* bare a-HfO$_2$ surface, surface Hf atom (bonded to 5 O, and to Cl of the adsorbate; 1.7 Å below the adsorbate-free surface's top heavy atom) beside reacted SiMe3Cl (split into C3H9Si (on O) and Cl (on Hf)), θ = 0.84 nm⁻²: HSE06 ΔSCF on r2SCAN+rVV10 geometries (remark: its lab check passed, but had no case like this; one small patch, and a learned potential made the glass; other products may be lower; less sure for a transition metal in a compound) Hf 4f7/2 CLS relative to the substrate component 0.26 eV